| Compound | Symmetry | Theory | Density of states within about 0.2 eV of the Fermi energy [states/eV per atom] | Average electron speed at the Fermi level [10⁵ m/s] |
|---|---|---|---|---|
| TaNbC2 | R-3m | WC | 0.337 | 7.651 |